Computed values

1. sodium tetrahydridogallate (NaGaH4) (space group Cmcm), (100)-oriented surface, terminated by H over NaGaH2, from the bulk band edges: r2SCAN electron affinity 1.7 eV
2. arsenopyrite-type RuAsS, (100)-oriented surface, terminated by S over Ru, from the bulk band edges: r2SCAN electron affinity 5.0 eV
3. ordered Mg0.2Hg0.8Te (space group I-4m2), (100)-oriented surface, terminated by MgHg4Te5 over MgHg4Te5, from the bulk band edges: r²SCAN+rVV10 electron affinity 5.1 eV
4. C20H24N2O14Rb2 (space group P-1), (1-11)-oriented surface, terminated by H (out of HO2) over half a plane of H, HO, HO, 2 O (out of HO2) and H, from the bulk band edges: HSE06 electron affinity 3.4 eV
5. La3BiSe6 (space group Cmc21), (110) surface, ending in Se over La, from the bulk band edges: r²SCAN+rVV10 electron affinity 3.9 eV
6. Cs(C2HO4)(C2H2O4)·2H2O (space group P-1), (100)-oriented surface, terminated by CsH (out of CsH2) over O, from the bulk band edges: HSE06 electron affinity 2.4 eV
7. BaSi2O4(OH)2·2H2O (space group P21/c), (010) surface, ending in H (out of OH) over O, H, O (out of OH) and H, from the bulk band edges: r2SCAN electron affinity 1.1 eV
8. NiZnSrF6 (space group P-31c), (10-10)-oriented surface, terminated by 4 F over ZnNi, from the bulk band edges: HSE06 electron affinity 1.9 eV
9. ordered CuIn0.5Ga0.5S2 (space group I-4), (101)-oriented surface, terminated by S over In, S and Ga, from the bulk band edges: HSE06 electron affinity 4.2 eV
10. 6H-perovskite Ru2NiBa3O9, (10-10)-oriented surface, terminated by half a plane of Ba2Ni2 over O, from the bulk band edges: HSE06 electron affinity 2.5 eV
11. monoclinic nickel diphosphide, (100)-oriented surface, terminated by P over Ni, from the bulk band edges: HSE06 electron affinity 4.5 eV
12. ordered ZnSe0.5S0.5 (space group P-4m2), (100)-oriented surface, terminated by ZnS over ZnSe, from the bulk band edges: r2SCAN electron affinity 3.8 eV